Calculated properties

L11 PtCu in R-3m, at 6 GPa by LDA (VWN) => density of states within about 0.2 eV of the Fermi level 0.420 states/eV per atom, mean Fermi velocity 7.449 10⁵ m/s
AlIn6GaN8 in P3m1 by DFT (PBEsol) => lowest optical phonon at the zone centre (negative if imaginary) 39.30 cm⁻¹
CaYZn4 in Immm by MACE-MPA-0 (machine-learned potential) => shear modulus (Hill average) 29.25 GPa, Young's modulus (Hill average) 72.86 GPa, Poisson's ratio (Hill average) 0.246, longitudinal speed of sound in a polycrystal 4.112 km/s, transverse speed of sound in a polycrystal 2.388 km/s, elastic Debye temperature 285.6 K
TaNiB in Cmcm by optB88-vdW => formation energy -0.59 eV/atom
NaLi5O6 in Cm by DFT (PBEsol) => volume 9.4 Å³/atom
Zr2Al in Amm2 by PET-OMat-S (machine-learned potential) => volume 21.1 Å³/atom
Ag6TeSe6 in R-3m by DFT (PBEsol) (remark: without LO-TO splitting) => highest zone-center phonon 209 cm-1
LiInS2 in P3m1 by DFT (PBEsol) => theoretical band gap 2.19 eV [measured: LiInS2 (Pna21): band gap 3.54 eV (single crystal)]